−1.5% biaxially strained Si(001)-2×1 with H termination, neutral Sn atom on Si's site, A_cell = 2.29 nm² / r2SCAN+rVV10 / mean length of the Sn atom's bonds to the host (in the sixth atomic layer) 2.52 Å / mean length of the Sn atom's bonds to the host (in the ninth atomic layer) 2.51 Å